Computed values

- Ag<sub>4</sub>Au<sub>3</sub>In [Immm]: DFT-r2SCAN d<sub>NN</sub>(Ag–Ag) 2.86 angstrom, Ag–Au nearest-neighbor distance 2.91 angstrom, Au–In nearest-neighbor distance 2.93 angstrom
- V<sub>2</sub>MoNi [P4/mmm]: DFT-r2SCAN V–Mo nearest-neighbor distance 2.58 angstrom, V–Ni nearest-neighbor distance 2.58 angstrom
- CaMg2TcN4 [Pmn21]: DFT-r2SCAN Tc–N nearest-neighbor distance 1.84 angstrom, Mg–N nearest-neighbor distance 2.08 angstrom, Ca–N nearest-neighbor distance 2.33 angstrom
- C<sub>6</sub>H<sub>24</sub>F<sub>6</sub>N<sub>2</sub>O<sub>2</sub>Sn [C2/m]: r²SCAN+rVV10 H–O nearest-neighbor distance 0.98 angstrom, N–H nearest-neighbor distance 1.05 angstrom, H–C nearest-neighbor distance 1.09 angstrom, H–F nearest-neighbor distance 1.72 angstrom, Sn–F nearest-neighbor distance 1.96 angstrom
- Ba<sub>3</sub>Sn<sub>2</sub>N<sub>2</sub> [P2<sub>1</sub>/m]: r²SCAN+rVV10 Sn–N nearest-neighbor distance 2.10 angstrom, Ba–N nearest-neighbor distance 2.62 angstrom, d<sub>NN</sub>(Sn–Sn) 2.76 angstrom
- BaRh<sub>2</sub>GaGe [I4mm]: DFT-r2SCAN Rh–Ge nearest-neighbor distance 2.43 angstrom, Rh–Ga nearest-neighbor distance 2.46 angstrom, Ba–Ge nearest-neighbor distance 3.48 angstrom
- RbPdPu<sub>2</sub>S<sub>4</sub> [Cmcm]: DFT-r2SCAN Pd–S nearest-neighbor distance 2.39 angstrom, Pu–S nearest-neighbor distance 2.75 angstrom, Rb–S nearest-neighbor distance 3.23 angstrom
- aravaipaite (Pb<sub>3</sub>AlF<sub>9</sub>·H<sub>2</sub>O) [P-1]: DFT-r2SCAN O–H nearest-neighbor distance 0.98 angstrom, H–F nearest-neighbor distance 1.66 angstrom, Al–F nearest-neighbor distance 1.79 angstrom, Pb–F nearest-neighbor distance 2.41 angstrom
- CsKZnH<sub>4</sub> [Cmcm]: DFT-r2SCAN Zn–H nearest-neighbor distance 1.63 angstrom, K–H nearest-neighbor distance 2.77 angstrom, Cs–H nearest-neighbor distance 2.98 angstrom
- Sr<sub>2</sub>Fe(CO<sub>3</sub>)F<sub>5</sub> [P2<sub>1</sub>/c]: r²SCAN+U C–O nearest-neighbor distance 1.28 angstrom, Fe–F nearest-neighbor distance 1.91 angstrom, Sr–F nearest-neighbor distance 2.43 angstrom
- Sr<sub>5</sub>Ca<sub>2</sub>Sn<sub>3</sub>N<sub>2</sub> [Cmmm]: DFT-r2SCAN Ca–N nearest-neighbor distance 2.24 angstrom, Sr–N nearest-neighbor distance 2.59 angstrom, d<sub>NN</sub>(Sn–Sn) 3.18 angstrom, Sr–Sn nearest-neighbor distance 3.59 angstrom
- V<sub>2</sub>NiPt<sub>8</sub> [Immm]: DFT-r2SCAN V–Pt nearest-neighbor distance 2.57 angstrom, Ni–Pt nearest-neighbor distance 2.59 angstrom
- Sr4BiSe2I [P2/m]: r²SCAN+rVV10 Sr–Se nearest-neighbor distance 3.10 angstrom, Sr–Bi nearest-neighbor distance 3.27 angstrom, Sr–I nearest-neighbor distance 3.37 angstrom
- YScNi [C2/m]: DFT-r2SCAN Sc–Ni nearest-neighbor distance 2.59 angstrom, Y–Ni nearest-neighbor distance 2.82 angstrom
- W<sub>3</sub>Mo<sub>8</sub> [C2/m]: DFT-r2SCAN d<sub>NN</sub>(Mo–Mo) 2.73 angstrom, W–Mo nearest-neighbor distance 2.73 angstrom
- As<sub>8</sub>Se<sub>9</sub> [R-3m]: r²SCAN+rVV10 d<sub>NN</sub>(As–As) 2.54 angstrom, As–Se nearest-neighbor distance 2.61 angstrom